crystal  space group  system  method  remark  result
CsCl-type VRu  -  under 16 GPa pressure  r2SCAN  -  density of states within about 0.2 eV of the Fermi level 1.419 states/eV per atom; mean Fermi velocity 3.474 10⁵ m/s
orthorhombic Ag2HgSiS2Se2  Fmm2  -  revM11  -  calculated band gap 5.7 eV
orthorhombic C2H3P  Cmc21  -  rVV10  doubtful: two programs disagree under rVV10  volume 13 Å³/atom
monoclinic Cs2SnIClBr2  Pm  -  r²SCAN+rVV10  -  volume 44 Å³/atom